Computed values

r²SCAN+rVV10 predicts that copper thiophosphate (space group I-42m, No. 121) has an energy of formation of -0.37 eV per atom.